Computed values

## TiNi3Pt4 intermetallic [I4/mmm, tetragonal]
DFT-r2SCAN results
Im ε_inter at ħω = 3 eV: 20
Im ε_inter at ħω = 5 eV: 5.8

## MgZn13 intermetallic [Fm-3c, cubic]
DFT-r2SCAN results
Im ε_inter at ħω = 3 eV: 15
Im ε_inter at ħω = 5 eV: 2.3

## Dy2Zn17 [R-3m]
DFT-r2SCAN results
Im ε_inter at ħω = 3 eV: 23
Im ε_inter at ħω = 5 eV: 5.5

## Ca3Mg2Ag6 intermetallic [Im-3m, cubic]
DFT-r2SCAN results
Im ε_inter at ħω = 0.5 eV: 107
Im ε_inter at ħω = 0.75 eV: 45
Im ε_inter at ħω = 1 eV: 24
Im ε_inter at ħω = 1.25 eV: 15
Im ε_inter at ħω = 1.5 eV: 9.5
Im ε_inter at ħω = 2 eV: 6.0

## La3Zn2Al [P-3m1]
DFT-r2SCAN results
Im ε_inter at ħω = 3 eV: 9.1
Im ε_inter at ħω = 5 eV: 5.3

## La2Ni3CuGa4 intermetallic [P-4m2, tetragonal]
DFT-r2SCAN results
Im ε_inter at ħω = 3 eV: 11
Im ε_inter at ħω = 5 eV: 7.4

## Ba2Pd4SnBi3 intermetallic [P-4m2, tetragonal]
r²SCAN+rVV10 results
Im ε_inter at ħω = 0.5 eV: 70
Im ε_inter at ħω = 0.75 eV: 35
Im ε_inter at ħω = 1 eV: 24
Im ε_inter at ħω = 1.25 eV: 20
Im ε_inter at ħω = 1.5 eV: 14
Im ε_inter at ħω = 2 eV: 7.0

## yttrium nickel germanide (Y5Ni2Ge) [I4/mcm, tetragonal]
DFT-r2SCAN results
Im ε_inter at ħω = 0.5 eV: 66
Im ε_inter at ħω = 0.75 eV: 44
Im ε_inter at ħω = 1 eV: 36
Im ε_inter at ħω = 1.25 eV: 28
Im ε_inter at ħω = 1.5 eV: 21
Im ε_inter at ħω = 2 eV: 17

## LuMg3Rh4 intermetallic [R-3m, rhombohedral]
DFT-r2SCAN results
Im ε_inter at ħω = 3 eV: 8.8
Im ε_inter at ħω = 5 eV: 6.8

## Sc4BCl6 [Pbam, orthorhombic]
DFT-r2SCAN results
Im ε_inter at ħω = 0.5 eV: 1.9
Im ε_inter at ħω = 0.75 eV: 0.25
Im ε_inter at ħω = 1 eV: 0.64
Im ε_inter at ħω = 1.25 eV: 0.43
Im ε_inter at ħω = 1.5 eV: 2.0
Im ε_inter at ħω = 2 eV: 7.1

## Y4SnSb2Se [P2/m]
r²SCAN+rVV10 results
Im ε_inter at ħω = 3 eV: 9.5
Im ε_inter at ħω = 5 eV: 8.8

## Y3RuAu2 [P4/mmm]
DFT-r2SCAN results
Im ε_inter at ħω = 0.5 eV: 47
Im ε_inter at ħω = 0.75 eV: 36
Im ε_inter at ħω = 1 eV: 29
Im ε_inter at ħω = 1.25 eV: 19
Im ε_inter at ħω = 1.5 eV: 15
Im ε_inter at ħω = 2 eV: 12

## NiCuBi [P4/nmm]
DFT-r2SCAN results
Im ε_inter at ħω = 0.5 eV: 51
Im ε_inter at ħω = 0.75 eV: 40
Im ε_inter at ħω = 1 eV: 30
Im ε_inter at ħω = 1.25 eV: 26
Im ε_inter at ħω = 1.5 eV: 23
Im ε_inter at ħω = 2 eV: 23

## Chevrel phase InMo6Se8 [R-3, rhombohedral]
DFT-r2SCAN results
Im ε_inter at ħω = 0.5 eV: 25
Im ε_inter at ħω = 0.75 eV: 14
Im ε_inter at ħω = 1 eV: 6.3
Im ε_inter at ħω = 1.25 eV: 4.6
Im ε_inter at ħω = 1.5 eV: 3.9
Im ε_inter at ħω = 2 eV: 11

## Ag3GaAl intermetallic [Cmcm, orthorhombic]
DFT-r2SCAN results
Im ε_inter at ħω = 3 eV: 9.4
Im ε_inter at ħω = 5 eV: 3.2

## copper magnesium oxide (CuMg3O4) [Pm-3m, cubic]
DFT-r2SCAN results
Im ε_inter at ħω = 0.5 eV: 8.6
Im ε_inter at ħω = 0.75 eV: 18
Im ε_inter at ħω = 1 eV: 6.6
Im ε_inter at ħω = 1.25 eV: 2.6
Im ε_inter at ħω = 1.5 eV: 1.5
Im ε_inter at ħω = 2 eV: 0.56